Simulation summary

1. CoCrP2Ru2 (space group Pmn2_1): DFT (LDA) E_f -0.54 eV/atom